Task: estimate the r2SCAN meta-GGA result for europium oxide (EuO) in #225 (remark: doubtful).
Answer: DOS within ~0.4 eV of EF 0.637 states/eV per atom and spin polarisation of the electronic states near the Fermi level 81.30 %

Task: estimate the optB88-vdW result for Al5NbC6 in C2/m.
Answer: DOS within ~0.4 eV of EF 0.484 states/eV per atom

Q: What does r2SCAN meta-GGA give for lithium iron chloride (Li₂FeCl₄) in #65 (remark: doubtful)?
A: The DOS within ~0.4 eV of EF is 0.112 states/eV per atom and the spin polarisation of the electronic states near the Fermi level is -100 %.

Task: estimate the PBE+D3(BJ) result for a neutral Se vacancy (next to 3 Ta) in tantalum molybdenum selenide (TaMoSe₄) in #187 (24-atom supercell) (remark: doubtful: the average over energy may be far from the value at the Fermi level itself, and can even change the other way).
Answer: DOS within ~0.4 eV of EF 0.343 states/eV per atom

Q: What does DFT (PBE) give for lanthanum yttrium selenide (LaY₃Se₄) in #221?
A: The DOS within ~0.4 eV of EF is 0.529 states/eV per atom.

Task: estimate the PW91 result for titanium silicide (TiSi) in #65.
Answer: DOS within ~0.4 eV of EF 0.623 states/eV per atom

Task: estimate the DFT (PBE) result for a P substitutional on Si (site 2 of 4) in MoSi₂C₃ in #156 (substituted fraction x = 1/16).
Answer: DOS within ~0.4 eV of EF 0.256 states/eV per atom

Task: estimate the DFT (PBEsol) result for rock-salt ZnTe (remark: doubtful).
Answer: DOS within ~0.4 eV of EF 0.429 states/eV per atom